Task: estimate the r2SCAN+rVV10 result for amorphous Ta₂O₅-BaO-HfO₂ (molar ratio 60:27.2:12.8) (remark: a learned potential made the glass).
Answer: mass density 7.549 g cm⁻³, E 80.856 GPa, average cation coordination number 6.208, average bond length 2.178 angstrom and per-atom formation energy -3.168 eV per atom

Task: estimate the r2SCAN+rVV10 result for amorphous Ta₂O₅-La₂O₃-Nb₂O₅ (molar ratio 50:25:25) (remark: a learned potential made the glass).
Answer: mass density 6.52 g cm⁻³

Q: What does r2SCAN+rVV10 give for amorphous Te₅₅Ge₂₅Sb₂₀ (remark: a learned potential made the glass)?
A: The mass density is 5.63 g cm⁻³.

Q: What does r2SCAN+rVV10 give for amorphous TiO₂-SiO₂-HfO₂ (molar ratio 39:37:24) (remark: a learned potential made the glass)?
A: The mass density is 4.585 g cm⁻³, the E is 99.606 GPa, the average cation coordination number is 5.010, the average bond length is 1.883 angstrom and the per-atom formation energy is -3.245 eV per atom.

Q: What does r2SCAN+rVV10 give for amorphous S₃₉Sb₃₃Te₁₇Ag₁₁ (remark: a learned potential made the glass)?
A: The mass density is 5.07 g cm⁻³.

Task: estimate the r2SCAN+rVV10 result for amorphous In64Zn23W13 oxide (remark: a learned potential made the glass).
Answer: mass density 6.79 g cm⁻³

Task: estimate the a learned potential result for amorphous Se₆₁Sb₁₈As₁₁Ge₁₀.
Answer: mass density 4.584 g cm⁻³, number density 32.253 atoms/nm³ and mean coordination number ⟨r⟩ 2.558

Task: estimate the r2SCAN+rVV10 result for amorphous HfO₂-Al₂O₃-La₂O₃ (molar ratio 67.5:19.9:12.6) (remark: a learned potential made the glass).
Answer: mass density 7.272 g cm⁻³, E 133.029 GPa, average cation coordination number 5.945, average bond length 2.132 angstrom and per-atom formation energy -3.615 eV per atom

Task: estimate the r2SCAN+rVV10 result for amorphous GeO₂-SnO₂-In₂O₃-ZnO (molar ratio 32.8:30.5:13:23.7) (remark: a learned potential made the glass).
Answer: mass density 5.87 g cm⁻³

Q: What does r2SCAN+rVV10 give for amorphous SnO₂-Ga₂O₃-GeO₂ (molar ratio 64.4:13:22.6) (remark: a learned potential made the glass)?
A: The mass density is 5.823 g cm⁻³, the E is 109.392 GPa, the average cation coordination number is 5.367, the average bond length is 1.988 angstrom and the per-atom formation energy is -1.772 eV per atom.

Q: What does r2SCAN+rVV10 give for amorphous Te₅₁As₂₅Ge₂₄ (remark: a learned potential made the glass)?
A: The mass density is 5.290 g cm⁻³, the E is 23.519 GPa, the mean coordination is 2.740, the average bond length is 2.611 angstrom and the per-atom formation energy is 0.073 eV per atom.

Q: What does r2SCAN+rVV10 give for amorphous SiO₂-La₂O₃-Al₂O₃ (molar ratio 67.5:23.8:8.6) (remark: a learned potential made the glass)?
A: The mass density is 4.09 g cm⁻³.

Task: estimate the r2SCAN+rVV10 result for amorphous S₈₅Se₁₀As₅ (remark: a learned potential made the glass).
Answer: mass density 2.32 g cm⁻³

Q: What does a learned potential give for amorphous As₂₉S₂₈.₄Ge₂₆Se₁₆.₆?
A: The mass density is 3.821 g cm⁻³, the number density is 36.616 atoms/nm³ and the mean coordination number ⟨r⟩ is 2.807.

Task: estimate the r2SCAN+rVV10 result for amorphous HfO₂-Al₂O₃-SiO₂ (molar ratio 61.4:20.5:18.1) (remark: a learned potential made the glass).
Answer: mass density 6.60 g cm⁻³

Task: estimate the r2SCAN+rVV10 result for amorphous In₂O₃-SiO₂ (molar ratio 61.3:38.7) (remark: a learned potential made the glass).
Answer: mass density 5.86 g cm⁻³

Task: estimate the r2SCAN+rVV10 result for amorphous Sb₄₉Te₃₁Ge₂₀ (remark: a learned potential made the glass).
Answer: mass density 5.908 g cm⁻³, E 30.126 GPa, mean coordination 3.007, average bond length 2.810 angstrom and per-atom formation energy 0.088 eV per atom

Task: estimate the r2SCAN+rVV10 result for amorphous Al₂O₃-Y₂O₃-HfO₂ (molar ratio 40.2:23.8:36.1) (remark: a learned potential made the glass).
Answer: mass density 5.368 g cm⁻³, E 134.017 GPa, average cation coordination number 5.455, average bond length 2.055 angstrom and per-atom formation energy -3.538 eV per atom

Q: What does r2SCAN+rVV10 give for amorphous Si52Ti25B14Ge9 oxide (remark: a learned potential made the glass)?
A: The mass density is 2.631 g cm⁻³, the E is 58.901 GPa, the average cation coordination number is 4.029, the average bond length is 1.669 angstrom and the per-atom formation energy is -2.869 eV per atom.

Q: What does r2SCAN+rVV10 give for amorphous Al₂O₃-SiO₂-ZrO₂-SrO (molar ratio 29:36.1:19.4:15.5) (remark: a learned potential made the glass)?
A: The mass density is 3.393 g cm⁻³, the E is 94.812 GPa, the average cation coordination number is 4.823, the average bond length is 1.959 angstrom and the per-atom formation energy is -3.237 eV per atom.

Q: What does r2SCAN+rVV10 give for amorphous Zr68Al32 oxide (remark: a learned potential made the glass)?
A: The mass density is 4.89 g cm⁻³.

Task: estimate the r2SCAN+rVV10 result for amorphous Se₆₇S₂₇In₆ (remark: a learned potential made the glass).
Answer: mass density 3.829 g cm⁻³, E 12.492 GPa, mean coordination 2.213, average bond length 2.357 angstrom and per-atom formation energy 0.018 eV per atom

Task: estimate the r2SCAN+rVV10 result for amorphous SiO₂-MgO (molar ratio 84:16) (remark: a learned potential made the glass).
Answer: mass density 2.316 g cm⁻³, E 70.380 GPa, average cation coordination number 4.085, average bond length 1.690 angstrom and per-atom formation energy -2.956 eV per atom

Q: What does r2SCAN+rVV10 give for amorphous ZrO₂-HfO₂-ZnO (molar ratio 51:35:14) (remark: a learned potential made the glass)?
A: The mass density is 6.838 g cm⁻³, the E is 134.742 GPa, the average cation coordination number is 6.118, the average bond length is 2.104 angstrom and the per-atom formation energy is -3.468 eV per atom.